1. trigonal O2SnZn (space group P3m1, No. 156): r2SCAN hole mass (harmonic mean over directions) 0.879 m_e
2. cubic CdCs2FeGe6N6 (space group Fm-3m, No. 225): LDA hole mass (harmonic mean over directions) 0.621 m_e
3. hexagonal AlGaIn2S6 (space group P-6m2, No. 187): PBEsol hole mass (harmonic mean over directions) 0.795 m_e, shear modulus (Hill average) 30.09 GPa, Young's modulus (Hill average) 80.52 GPa, elastic constant C11 117.0 GPa, elastic constant C12 82.71 GPa
4. tetragonal Al2MgS2Se2 (space group I4_1md, No. 109): PBE hole mass (harmonic mean over directions) 0.477 m_e
5. trigonal O9Sr3Ti2Zr (space group P-3m1, No. 164): PBE hole mass (harmonic mean over directions) 1.205 m_e
6. GaAl2PAs2 (space group Cm), -2.25% biaxial strain in the (001) plane: PBEsol hole mass (harmonic mean over directions) 0.229 m_e, energy relative to the unstrained cell 10.04 meV/atom, mean in-plane stress, positive in tension -3.247 GPa
7. monoclinic F8PdPt (space group C2, No. 5), +0.5% uniaxial deformation along [100]: PBE (remark: doubtful) hole mass (harmonic mean over directions) 3.374 m_e
8. Ga6P5As (space group P-4m2), -1% uniaxial strain along [100]: PBEsol hole mass (harmonic mean over directions) 0.194 m_e, energy relative to the unstrained cell 0.945 meV/atom, uniaxial stress, positive in tension -1.363 GPa